Au2MgZnAs2 in P-4m2 was studied in DFT (PBEsol), where its calculated band gap Eg equals 0.00 eV.
Ti2ZnGe3 in Amm2 (+2% biaxial strain in the (100) plane, other dimensions held) was studied in PET-OMAD-S (machine-learned potential) (remark: without LO-TO splitting), where its highest-frequency Γ mode without LO–TO splitting equals 290 cm-1.
Within PET-OMat-S (machine-learned potential), Ni2CuAl in P4/mmm is found to have a lowest optical phonon frequency at Γ (imaginary shown as negative) of 174.5 cm-1.
Within r2SCAN+SOC, AuSiAs in R3m (+3% uniaxial strain along [11-20]) is found to have a mean atomic volume of 23.0 Å^3/atom.
Within DFT (LDA), AgHg2InTe4 in I-42m is found to have a mean atomic volume of 32.8 Å^3/atom.
GaAlN2 in Pmc21 (-3% biaxial strain in the (001) plane) was studied in vdW-DF, where its calculated minimum direct energy gap equals 3.464 eV.
Within hybrid DFT (HSE06), Pt4AlGa3Ge4 in P-43m (+2% uniaxial strain along [001]) is found to have a mean atomic volume of 17.6 Å^3/atom.
HfZr2S6 in C2/m was studied in r2SCAN+D3(BJ)-ATM (remark: doubtful: it includes the strain energy of another functional's geometry), where its ΔEf equals -1.83 eV per atom.